[SCAN] TiMoSe₂Te₂ (space group P3m1), I-for-Te substitution (next to 3 Mo), 25% I: near-Fermi-level density of states (DOS, window half-width ≈ 0.4 eV) = 0.595 states/eV per atom
[r2SCAN meta-GGA] strontium dithionate (SrS₂O₆) (space group R3), isolated sheet, 2 layers: valence band maximum below the vacuum level = 8.35 eV
[TASK] ZrNbRu₂ (space group Fm-3m): near-Fermi-level density of states (DOS, window half-width ≈ 0.2 eV) = 0.824 states/eV per atom, mean carrier speed at the Fermi energy = 3.913 10⁵ m/s
[HSE06 hybrid DFT] Mo₂Cr₃C₂ (space group C2/m): calculated bandgap energy = 0.00 eV
[r2SCAN meta-GGA] GST-124 (GeSb₂Te₄) (space group R3m), Zn-for-Sb substitution (site 1 of 2), 1 in 8: calculated largest energy gap near the Fermi level = 0.273 eV, calculated energy of the lowest unoccupied state relative to the highest occupied state = 0.000 eV
[SevenNet-l3i5 (machine-learned potential)] CsKScInO4 (space group P-1): bulk modulus B_0 = 84 GPa
[PBEsol+DMFT] Cr₂Si₂O₇ (space group C2/m), neutral missing O atom (site 3 of 3), 33-atom cell (remark: not the ground state): maximum long-time d-shell magnetic moment in the paramagnetic phase = 3.352 μ_B, max. d-shell μ_inst = 3.497 μ_B
[r²SCAN+SOC] (101) KRh₂P₂ surface (space group I4/mmm), 3.7 Å film: calculated bandgap energy = 0.00 eV
[vdW-DF3-opt2] L12 Ag₃In, Ti-for-In substitution, 1 in 8: near-Fermi-level density of states (DOS, window half-width ≈ 0.4 eV) = 0.364 states/eV per atom
[r2SCAN meta-GGA] Ti₃Fe₄P₄ (space group Immm): unit-cell parameter a = 3.550 Å, b = 6.330 Å, unit-cell edge length c = 11.71 Å
[DFT (PBEsol)] NbCo (space group P2/m): average volume per atom = 13.6 Å^3/atom
[HSE06 hybrid DFT] (001) LaNiGe₂ surface (space group Cmcm), 8.4 Å film: near-Fermi-level density of states (DOS, window half-width ≈ 0.2 eV) = 0.339 states/eV per atom
[r2SCAN meta-GGA] neptunium disilicide (NpSi₂) (space group C2/c), Nb-for-Np substitution, 1 in 8 (remark: doubtful: the cell isn't fully relaxed): near-Fermi-level density of states (DOS, window half-width ≈ 0.4 eV) = 0.627 states/eV per atom, spin polarisation near the Fermi level = -1.76 %, total magnetic moment per cell = 4.109 μ_B, largest atomic spin magnetic moment = 3.735 μ_B
[DFT-LDA] LaAu₄ (space group I4/mmm): near-Fermi-level density of states (DOS, window half-width ≈ 0.4 eV) = 0.376 states/eV per atom
[DFT-LDA] (010) Ti₃Se surface (space group Cmcm), 4.7 Å film: workfunction = 4.02 eV
[optPBE-vdW] (11-20) YScAsTe surface (space group R3m), 10.0 Å film: calculated bandgap energy = 0.00 eV